Simulation summary

Task: estimate the rev-vdW-DF2 result for MoCl5 on O-precovered Mo(110) (6.2 O/nm²) (A = 1.12 nm²) (remark: this method missed its lab check on clean surfaces; the layer rearranges into a higher form than its reference, and a lower one may exist; it may split as it lands; an adsorbed state may be short-lived).
Answer: change in adsorption energy from the clean surface (positive if weaker) 1.04 eV

Task: estimate the r²SCAN+rVV10//rev-vdW-DF2 result for O2* on Ir(111) at an acac precoverage of 3.1 nm⁻² (1.61 nm² cell, acac: acetylacetonate) (remark: the same calculation in rev-vdW-DF2 missed its lab check on clean surfaces; the layer rearranges into a lower form than its reference; an adsorbed state may be short-lived; the layer has a lower arrangement that the search missed; the search may have missed a lower arrangement of the layer; the clean surface's cell may differ in width).
Answer: change in adsorption energy from the clean surface (positive if weaker) 0.08 eV

Q: What does optB88-vdW//rev-vdW-DF2 give for (CH3)3CNH2 adsorbed on Ru(0001) precovered with 2.5 acac per nm² (1.59 nm² cell, acac: acetylacetonate) (remark: the same calculation in rev-vdW-DF2 missed its lab check on clean surfaces; the clean surface's cell may differ in width)?
A: The change in adsorption energy from the clean surface (positive if weaker) is 0.45 eV.

Q: What does rev-vdW-DF2 give for H2* on Rh(111) at an acac precoverage of 1.3 nm⁻² (1.57 nm² cell, acac: acetylacetonate) (remark: this method missed its lab check on clean surfaces; it may split as it lands; the clean surface's cell may differ in width)?
A: The change in adsorption energy from the clean surface (positive if weaker) is 0.01 eV.